Computed values

rev-vdW-DF2 gives the N₂H₄/W(110) adsorption system (remark: this method missed its lab check) a surface binding energy of the adsorbate, Eb (negative if bound) of -1.85 eV and a formation energy relative to NH₃(g) and H₂(g) of 0.05 eV.
r2SCAN+rVV10 predicts that the N₂H₄/m-HfO₂(-111) adsorption system, fluorinated surface with 18.3 fluorine atoms/nm² (coverage 0.76 per nm², intact) (remark: not checked against measurements; the surface is metastable, as it has a lower form; a bond of the surface opens) has an adsorption energy, negative when adsorption is favourable of -1.70 eV.
r2SCAN+rVV10 predicts that RuO₄ adsorbed on amorphous Al₂O₃ with 7.2 F per nm² (coverage 0.90 per nm², intact) (remark: not checked against measurements; one small patch, and a learned potential made the glass; the surface is metastable, as it has a lower form) has an adsorption energy, negative when adsorption is favourable of -0.94 eV.
RPBE-D3//r2SCAN+rVV10 gives (benzene)(1,3-cyclohexadiene)ruthenium adsorbed on Si(100)-(2×1), with one OH and one H on each dimer, and every OH on the same side of the row (coverage 0.85 per nm², intact) (remark: not checked against measurements) an adsorption energy, negative when adsorption is favourable of -0.73 eV.
rev-vdW-DF2//r2SCAN+rVV10 gives MgCp2 adsorbed on amorphous SiO2 with 4.1 Si-CH3 per nm² (coverage 0.69 per nm², intact) (remark: not checked against measurements; one small patch, and a learned potential made the glass) an adsorption energy, negative when adsorption is favourable of -0.45 eV.
rev-vdW-DF2 predicts that the HF/Mo(321) adsorption system (remark: this method missed its lab check) has a surface binding energy of the adsorbate, Eb (negative if bound) of -0.55 eV.